Simulation summary

N(CH₃)₂(a) + HCOOH(a) → HN(CH₃)₂(a) + HCOO(a) on a Mo(111) surface by optB88-vdW//rev-vdW-DF2 (remark: not checked against measurements) -> reaction energy for separately adsorbed reactants and products -0.50 eV
amorphous HfO₂ with 6.7 OH/nm², reaction O-H* + HfCp2Cl2 → O-Hf(C5H5)Cl2* + CpH (HfCp2Cl2 = dichlorobis(cyclopentadienyl)hafnium) at a full inhibitor layer of acetylacetone (enol) (bound by Hacac + OH* → C5H7O2* + H2O; 3.3 per nm²), less one molecule per cell,, cell footprint 1.19 nm², gas pressure set to 10 Pa by transition-state theory on rev-vdW-DF2//r2SCAN+rVV10 (remark: not checked against measurements; from a constrained structure, not a true saddle; one patch of a glass that a learned potential made; with estimated vibrations) -> log10 of net reaction events per site per second at 150 °C, disregarding competing reactions -27.1, log10 of net reaction events per site per second at 250 °C, disregarding competing reactions -22.3, log10 of net reaction events per site per second at 350 °C, disregarding competing reactions -19.1
cubic zinc-blende AlN with 6.25% of the cations substituted by Zn and 2.08% by W, fully relaxed, single Al₄₄Zn₃WN₄₈ SQS by r2SCAN+rVV10 (remark: not checked against measurements) -> total energy difference with respect to the wurtzite phase 28.8 meV per formula unit
the gas-phase dissociative ionization e⁻ + GeHMeCl2 → GeMeCl2 + H⁺ + 2 e⁻ by B2GP-PLYP-D3(BJ)//ωB97X-D3(BJ) (remark: not checked against measurements) -> thermodynamic energy threshold E_thr at 0 K 16.93 eV
deposition of solid Ru from gaseous Ru(CO)₅ and N₂O by Ru(CO)₅ + 5 N₂O → Ru + 5 CO₂ + 5 N₂, with all other species gaseous by r2SCAN+rVV10//rev-vdW-DF2 (remark: this method missed its lab check, putting depositions too far uphill) -> ΔE_rxn (electronic) -14.59 eV, Gibbs free energy of reaction at 200 °C and 1 bar partial pressure of each gas -17.09 eV, Gibbs free energy of reaction at 300 °C and 1 bar partial pressure of each gas -17.57 eV, Gibbs free energy of reaction at 400 °C and 1 bar partial pressure of each gas -18.06 eV
an O vacancy with added F near the interface of amorphous SiO2 on amorphous InGaZnO4 (model 2), 3.2 Å into the amorphous InGaZnO4 from interface 1 by HISS (remark: one site in one model; shallow levels aren't counted; includes a wider rearrangement of the stack) -> thermodynamically stable charge state for all Fermi levels in the gap of amorphous InGaZnO₄ 1 e
aqueous species TaOF₄(OH)²⁻, singlet state, octahedral geometry by ωB97M-V/SMD//B3LYP-D4 with no outer waters -> WBI_min(Ta–F) 0.42, maximum Ta–F bond order (Wiberg) 0.59, WBI for the terminal Ta–oxo bond 1.55, Ta–hydroxido Wiberg BO 0.76
gaseous Sn(nBu)Cl2, name: butyldichlorotin by ωB97X-D3(BJ) -> q_Hirshfeld(Sn) 0.44 e, Hirshfeld charge on the butyl ligand 0.00 e, net charge on each Cl atom from Hirshfeld population analysis -0.22 e, Hirshfeld spin population on the Sn atom 0.60, Hirshfeld spin population on the butyl ligand 0.22, unpaired spin population on each chlorine from Hirshfeld analysis 0.08
the gas-phase dissociative ionization e⁻ + 1-C6H12 → CH2CHCH2CH2⁺ (rearranged) + C2H5 + 2 e⁻, parent molecule: 1-hexene by r2SCAN-D4//ωB97X-D3(BJ) -> thermodynamic energy threshold E_thr at 0 K 10.00 eV
amorphous In-Ga-Zn-O (In:Ga:Zn = 4:2:3), O atom (bonded to 3 In and 1 Zn; 3.64 Å from the defect) at an O vacancy holding two H (charge +2; as one H on metal and a hydroxyl; the missing O was bonded to 3 In; nearest metals In at 2.1 Å, In at 2.5 Å, Zn at 2.8 Å, In at 2.9 Å and Zn at 3.4 Å) by r2SCAN (remark: not checked against measurements; a learned potential made the glass; without the cell's charged background, about 0.2 eV higher per unit of positive charge; with the core hole its sign may differ) -> initial-state oxygen 1s core-electron binding energy minus its mean value in the film without defects -0.09 eV, initial-state O 1s core-level binding energy shift relative to the same atom in the defect-free structure 0.11 eV
Ta in Im-3m, Ru on Ta's site at the top of the slip by 1/2[1-11] on (110) by r2SCAN -> ruthenium Bader net charge at the nearest site to the fault plane -1.46 e, nearest-neighbor distance of Ru on the site nearest the fault plane 2.679 Å, net atomic charge of Ru from Bader analysis, far from the fault -1.45 e, Ru nearest-neighbour distance far from the fault plane 2.798 Å, relaxation volume at a bulk-like site far from the fault plane -5.5 Å^3
SnF₄(001), reaction SnCl2* + F* + HCl(g) → SnCl3* + HF(g) at a top Sn atom (originally bonded to 6 F), 1.65 nm^2 surface supercell by RPBE//r2SCAN+rVV10 (remark: not checked against measurements; a state may be metastable) -> reaction energy of the ligand's uptake 0.45 eV
Ruddlesden-Popper Sr₂TiO₄ with Sr-site Ba substitution (x = 2/4 per formula unit), lowest arrangement found, stress-free, space group Pmma, the ideal Ruddlesden-Popper cell's axes a ≤ b, single domain at 0 K and fixed strain by LDA (remark: the same calculation in r2SCAN+rVV10 missed its lab check) -> min. principal dielectric constant (static) 19.8, second-largest principal static dielectric constant 90.4, largest principal static dielectric constant 98.1
copper cluster (n = 3) on a bare monoclinic-phase ZrO₂(1̄11) substrate, lowest in energy among the heaped or upright isomers by r2SCAN+rVV10 -> closest Cu···Cu contact within the cluster 2.26 Å, closest contact with a surface O atom 1.87 Å, overall charge state of the cluster from Bader charge analysis 0.14 e, net spin magnetization of the cluster by Hirshfeld partitioning 0.6 μB, adhesion energy relative to the free cluster frozen in its supported geometry (positive = bound) 3.16 eV
amorphous In-Ga-Zn-O (In:Ga:Zn = 3:1:2), In atom (neighbours O at 2.03, 2.10, 2.11 and 2.13 Å; nearest metal Zn at 2.99 Å; 2.29 Å from the defect) at an O vacancy (charge +1; the missing O was bonded to 3 In; nearest metals In at 2.1 Å, In at 2.3 Å, In at 3.0 Å, Zn at 3.4 Å and Zn at 3.4 Å) by LAK on r2SCAN geometries (remark: not checked against measurements; a learned potential made the glass; it may ionize in a larger cell; the isotropic part lacks core polarization; this form is never the stable one in HSE06) -> Fermi contact term for ¹¹⁵In 383 MHz, smallest-magnitude principal value of the ¹¹⁵In hyperfine tensor 364 MHz, middle eigenvalue of the In-115 hyperfine matrix (ordered by magnitude) 369 MHz, ¹¹⁵In HFCC (largest-magnitude principal component) 414 MHz
bare amorphous InGaZnO₄ substrate, Cl atom (in CH3AlCl; bonded to Al) of reacted AlMe2Cl (split into CH3AlCl (on O) and CH3 (on O)), at a coverage of 0.86/nm² by HSE06 ΔSCF on r2SCAN+rVV10 geometries (remark: its lab check passed, but had no case like this; one small patch, and a learned potential made the glass; other products may be lower) -> Cl 2p3/2 core-level binding energy (CLBE, from the surface's pre-adsorption vacuum level, aligned to one measured peak) 204.67 eV